Computed values

Within ωB97M-V/SMD//B3LYP-D4, F⁻-induced Si–N bond scission in Si(NH₂)(OH)₂-NHSiH₃ (a cluster representing silicon nitride) in water (3 further explicit waters, etchant at 1 mol/L, associative path) (remark: this method missed its lab check) is found to have an electronic energy of the third intermediate relative to the separated reactants (adduct) of -24.0 kJ/mol, an electronic energy of the fourth transition state relative to the separated reactants (Si-N breaks) of -23.1 kJ/mol and an electronic energy of the product complex relative to the separated reactants of -65.2 kJ/mol.

a Ga dangling bond (backed by three N) with added H near the interface of SiO2 on the polar faces of Al0.25Ga0.75N (0.5 Å into the Al0.25Ga0.75N from interface 1, the metal face, (0001), of Al0.25Ga0.75N against SiO2) was studied in HSE (remark: one site in one model; a metastable level; a lower structure may be missing; the passivant doesn't stay bonded at the defect; the defect moves or rebonds away from this site; a nearby site is lower; a lower state of another sort isn't counted; this method missed its lab check), where its transition level above valence band of Al0.25Ga0.75N (+2/+1) equals 3.11 eV.

the superlattice intrinsic stacking fault on (1 1 1) with displacement vector 1/3[-1 -1 2] in L12 Al3Sc was studied in r²SCAN, where its radius of the largest interstitial hole, to the nearest nucleus equals 2.04 Å.

Within r2SCAN + Boltzmann transport, L12 VRh₃ (remark: this method missed its lab check) is found to have a phonon-limited resistivity at 295 K of 10.3 μΩ cm, a phonon-limited resistivity at 373 K of 13.4 μΩ cm and a phonon-limited resistivity at 673 K of 25.0 μΩ cm.